Formula & Symmetry & System & Theory & Charged-defect formation energy of ionized phosphorus (Fermi energy at the CBM) [eV] \\
\hline
Ba4Be4Ge19 & #217 & P incorporated on the Ge sublattice (PGe) & derived from HSE06, and from a hydrogen-like model (on r2SCAN's band mass), and from the study of a defect (r2SCAN, against HSE06's band edges) & 0.14 \\